First-principles data

- amorphous InGaZnO4 with a low mass density of 5.24 g cm⁻³, H atom (neighbours Ga at 1.63 Å (which has 3 O), Zn at 1.75 Å (3 O); nearest O at 2.68 and 2.74 Å) at interstitial H (charge -1; as H on metal; nearest metals Ga at 1.6 Å, Zn at 1.7 Å, In at 3.3 Å, Ga at 3.4 Å and In at 3.4 Å): HSE06 on r2SCAN geometries (remark: such values missed their lab check, which had only other elements; a learned potential made the glass; usually not the lowest form at this charge) ²H quadrupolar coupling constant (C_Q) 0.054 MHz, quadrupole asymmetry parameter η 0.78